* Rb-Bi compound RbBi2 (Fd-3m), in the unit cell of CsBi2: PBEsol (remark: doubtful) DOS within ~0.2 eV of E_F 0.657 states/eV per atom
* Nb3Pt3SnGeSi2 (Pm), in the unit cell of Nb3Co3SnGeSi2: rev-vdW-DF2 DOS within ~0.2 eV of E_F 0.432 states/eV per atom
* MnCrTi2 (Fm-3m): PBE DOS within ~0.2 eV of E_F 1.613 states/eV per atom, mean magnitude of the group velocity on the Fermi surface 3.352 10⁵ m/s
* platinum iridium silicide PtIrSi (Pm): PBEsol DOS within ~0.2 eV of E_F 0.586 states/eV per atom
* Al2MnAg (P4/mmm), on the lattice of Al2MnCu: PBE DOS within ~0.2 eV of E_F 0.508 states/eV per atom, mean magnitude of the group velocity on the Fermi surface 3.421 10⁵ m/s, spin polarization around the Fermi energy -61.04 %, largest local spin magnetic moment μ_spin 1.446 μB
* Na-Ag-Al-Sn compound Na4AgAlSn2 (C2/m): r2SCAN (remark: doubtful) DOS within ~0.2 eV of E_F 0.113 states/eV per atom
* vanadium cobalt germanide VCo2Ge (Fm-3m): LDA DOS within ~0.2 eV of E_F 1.400 states/eV per atom, mean magnitude of the group velocity on the Fermi surface 1.589 10⁵ m/s, spin polarization around the Fermi energy -9.30 %, largest local spin magnetic moment μ_spin 0.811 μB
* rocksalt HfN, -2.4% biaxial (001) strain at constant perpendicular cell length: PBEsol DOS within ~0.2 eV of E_F 0.292 states/eV per atom, mean magnitude of the group velocity on the Fermi surface 11.12 10⁵ m/s
* barium lanthanum iron oxide BaLaFe2O6 (Fm-3m), ferromagnetic (111) planes stacked antiferromagnetically: PBEsol DOS within ~0.2 eV of E_F 0.299 states/eV per atom, largest local spin magnetic moment μ_spin 3.210 μB, relative energy vs. the run started from ferromagnetic order 264.9 meV per Fe atom
* β-tin Ge (I41/amd): PBEsol DOS within ~0.2 eV of E_F 0.389 states/eV per atom, mean magnitude of the group velocity on the Fermi surface 13.58 10⁵ m/s
* kotulskite (PdTe) (P63/mmc): PBEsol DOS within ~0.2 eV of E_F 0.488 states/eV per atom, mean magnitude of the group velocity on the Fermi surface 6.031 10⁵ m/s, orientationally averaged unscreened plasma frequency 5.934 eV, basal-plane Drude plasma energy ħω_p 5.438 eV, ħω_p,c 6.820 eV, ρ_0λ averaged over transport directions 9.393 10⁻¹⁶ Ω m²
* niobium tungsten telluride NbWTe4, sheet, uniaxial Δa/a_0 = +3%, with a the shortest lattice vector: PW91 (remark: doubtful: the average over energy may be far from the value at the Fermi level itself, and can even change the other way) DOS within ~0.2 eV of E_F 0.676 states/eV per atom